Simulation summary

We ran HSE on a regular O atom near the interface of SiO2 on Si0.5Ge0.5(001) strained to Si (0.3 Å into the Si0.5Ge0.5 from interface 1, total charge +1, reaction: H in a bond of the channel → H on the interface's O) (remark: one path at one site in one model; not checked against measurements) and found that its reaction energy is 0.17 eV.